Crystal; Symmetry; Method; Result
Mg4Cu2Zn3; C2/m; DFT (r2SCAN); "elastic constant C11 91.2 GPa; elastic constant C12 52.4 GPa; elastic constant C13 40.4 GPa; elastic constant C22 131 GPa; elastic constant C23 43.3 GPa; elastic constant C33 103 GPa"
YZrZn2; P4/mmm; DFT (r2SCAN); "elastic constant C11 165 GPa; elastic constant C12 24.7 GPa; elastic constant C13 68.0 GPa; elastic constant C33 102 GPa; elastic constant C44 55.8 GPa; elastic constant C66 17.5 GPa"